r2SCAN meta-GGA run on NbThN3 (Cmcm) finished: Nb–N nearest-neighbor distance = 1.91 Å, Th–N nearest-neighbor distance = 2.44 Å
r2SCAN meta-GGA run on Ba3In2Ga4 (P3m1) finished: smallest gallium–gallium separation d_min = 2.66 Å, In–Ga nearest-neighbor distance = 2.66 Å, smallest indium–indium separation d_min = 2.70 Å, Ba–Ga nearest-neighbor distance = 3.60 Å
r2SCAN meta-GGA run on Rb2CsAsF6 (P2_1/c) finished: As–F nearest-neighbor distance = 2.06 Å, Rb–F nearest-neighbor distance = 2.78 Å, Cs–F nearest-neighbor distance = 2.85 Å
r2SCAN meta-GGA run on NbCu3Se2S2 (Cmm2) finished: Nb–S nearest-neighbor distance = 2.31 Å, Cu–S nearest-neighbor distance = 2.33 Å, Nb–Se nearest-neighbor distance = 2.44 Å
r2SCAN meta-GGA run on Pu2RuAg (P4/mmm) finished: Pu–Ru nearest-neighbor distance = 2.94 Å, Pu–Ag nearest-neighbor distance = 3.25 Å
r2SCAN+rVV10 run on NpTl3Ge2Se6 (C2/m) finished: Ge–Se nearest-neighbor distance = 2.77 Å, Np–Se nearest-neighbor distance = 2.80 Å, Tl–Se nearest-neighbor distance = 3.24 Å
r2SCAN+U run on CsLaCuF6 (Imma) finished: Cu–F nearest-neighbor distance = 1.94 Å, La–F nearest-neighbor distance = 2.36 Å, Cs–F nearest-neighbor distance = 2.97 Å
r2SCAN+rVV10 run on SnY4S2 (Cmcm) finished: Y–S nearest-neighbor distance = 2.67 Å, Y–Sn nearest-neighbor distance = 3.03 Å
r2SCAN meta-GGA run on Ti2Ge (Pnma) finished: Ti–Ge nearest-neighbor distance = 2.67 Å
r2SCAN+rVV10 run on BiPd3Ba (Imma) finished: Pd–Bi nearest-neighbor distance = 2.68 Å, smallest palladium–palladium separation d_min = 2.76 Å, Ba–Pd nearest-neighbor distance = 3.34 Å
r2SCAN+U run on Li2CuW2O8 (P-1) finished: W–O nearest-neighbor distance = 1.78 Å, Cu–O nearest-neighbor distance = 1.92 Å, Li–O nearest-neighbor distance = 1.99 Å
r2SCAN meta-GGA run on GaIn2Mg4 (Immm) finished: Mg–Ga nearest-neighbor distance = 2.82 Å, Mg–In nearest-neighbor distance = 3.08 Å
r2SCAN+U+rVV10 run on MnMg3Br8 (R-3m) finished: Mg–Br nearest-neighbor distance = 2.67 Å, Mn–Br nearest-neighbor distance = 2.69 Å
r2SCAN+U run on NpIn2SrBr8 (P2/m) finished: Np–Br nearest-neighbor distance = 2.71 Å, Sr–Br nearest-neighbor distance = 3.04 Å, In–Br nearest-neighbor distance = 3.05 Å
r2SCAN meta-GGA run on Al7Ti6 (R-3m) finished: smallest titanium–titanium separation d_min = 2.36 Å, smallest aluminum–aluminum separation d_min = 2.53 Å, Ti–Al nearest-neighbor distance = 2.84 Å
r2SCAN meta-GGA run on PuSr2Rb3O6 (C2/m) finished: Pu–O nearest-neighbor distance = 2.17 Å, Sr–O nearest-neighbor distance = 2.54 Å, Rb–O nearest-neighbor distance = 2.85 Å